DFT results

Hf3Ru2Pd [P4/mmm], (110) surface plane, 9.0 Å thick layer by BEEF-vdW -> electronic DOS in a window of about ±0.2 eV centered on the Fermi energy 0.731 states/eV per atom
SrVSbO6 [Cm] by evGW0@r2SCAN -> computed energy gap 4.49 eV
Zr3O [R-3c], (10-10) surface plane, 4.8 Å thick layer by r2SCAN+rVV10 -> electronic DOS in a window of about ±0.2 eV centered on the Fermi energy 0.815 states/eV per atom
Sc4IrNi2 [R-3m], (0001) surface plane, 21.5 Å thick layer by SevenNet-l3i5 (machine-learned potential) -> surface formation energy 0.56 J m⁻²
Zr4CoPd [P4/mcc], neutral Zr-on-Pd antisite, 24-atom supercell, referenced to the pure elements by r2SCAN meta-GGA -> formation energy 2.50 eV
TaMo3CN3 [P3m1], neutral C-on-N antisite (site 2 of 3), 32-atom cell by GGA-PBEsol -> electronic DOS in a window of about ±0.4 eV centered on the Fermi energy 0.315 states/eV per atom
V2P [Pnma], Hf substitutional on vanadium (13-fold site), sublattice concentration 1/16 by HSE06 hybrid DFT -> electronic DOS in a window of about ±0.4 eV centered on the Fermi energy 0.496 states/eV per atom
Ca2RhN2 [I4/mmm], (001) surface, 6.1 Å film by HSE06 hybrid DFT -> computed energy gap 0.00 eV
TiNb2B2 [P4/mbm] by PBEsol+DMFT -> maximum long-time d-shell magnetic moment in the paramagnetic phase 0.166 μB, largest instantaneous d-shell magnetic moment 1.698 μB, quasiparticle mass enhancement factor m*/mb 1.123
MgY5Sc4 [P4/mmm], (110) surface, 7.3 Å film by HISS -> work function φ 2.79 eV
Sr2ZrTiO6 [I4/m], neutral missing O atom (4-fold site), 30-atom supercell, referenced to the pure elements by r2SCAN meta-GGA -> formation energy 6.76 eV
IrIn2 [I4/mcm], (101) surface, 8.5 Å film by HSE03+SOC -> computed energy gap 0.00 eV
SrHfB2C2 [P-3m1], neutral C vacancy, 24-atom cell, from the pure elements by LAK (remark: doubtful: it includes the strain energy of another functional's geometry) -> formation energy 3.10 eV
RhNiSi4 [R-3m] by PET-OMat-S (machine-learned potential) -> VRH shear modulus G 29.41 GPa, Young's modulus (Voigt–Reuss–Hill average) 82.91 GPa, C11 190.9 GPa, C12 121.6 GPa, C13 140.5 GPa, C33 189.1 GPa
Ag2Ti2HfS6 [P-31m], Mg substituting for Ti, 16.7% Mg by r2SCAN meta-GGA -> electronic DOS in a window of about ±0.4 eV centered on the Fermi energy 0.482 states/eV per atom
Sr2Ag2Ge, (010) film, about 12 Å thick (on the ordered crystal's own axes) by GGA-PBEsol -> work function φ 3.01 eV